When ZrPdAuIn (F-43m) is calculated with HSE06 (remark: doubtful: it includes the strain energy of another functional's geometry), the enthalpy of formation is -0.72 eV atom⁻¹.
When LuB12 (Fm-3m) is calculated with SevenNet-0 (machine-learned potential), the enthalpy of formation is -0.28 eV atom⁻¹.